Formula & Space group & Theory & Remark & E$_f$ [eV per atom] \\
\hline
AgMgBa$_6$ & No. 139 & MS-B86bl & doubtful: it includes the strain energy of another functional's geometry & -0.04 \\
TaMn2P2 & I4/mmm & PBEsol & - & -0.58 \\
carbon monoxide & No. 225 & HSE06 & doubtful: it includes the strain energy of another functional's geometry & 2.79 \\
Ga4NAsSb2 & P3m1 & r²SCAN & - & -0.01 \\